Simulation summary

β-Si3N4(0001) with 6.0 OH and 6.0 NH per nm², carrying the product of O-H* + Mo(NMe2)4 → O-Mo(NMe2)3* + HNMe2, H2 adsorbed, supercell area of 1.50 nm² by optB88-vdW//r²SCAN+rVV10 (remark: not checked against measurements; a bond of the adsorbed molecule is much longer than in the gas; the precursor's own reaction is doubtful; the slab has a lower form) → molecular E_ads, negative for exothermic adsorption 0.04 eV